Crystal & Space group & System & Method & Remark & Result \\
\hline
CsMgF3 (cesium magnesium fluoride) & Pm-3m, #221 & initial symmetry I4/mcm & RPA@r2SCAN & - & energy relative to the Pm-3m structure -0.02 meV/atom \\
Ca3Sc3Sn2TaO14 & P321, #150 & under 12 GPa & DFT (PBEsol) & - & hole mass (harmonic mean over directions) 1.641 m_e \\
Mg2ZnCdO4 & P1, #1 & P1-ordered & rev-vdW-DF2 & - & electron effective mass 0.24 m_e \\
Al2Ga2P3As & P3m1, #156 & - & SCAN & doubtful: it includes the strain energy of another functional's geometry & formation energy -0.56 eV/atom \\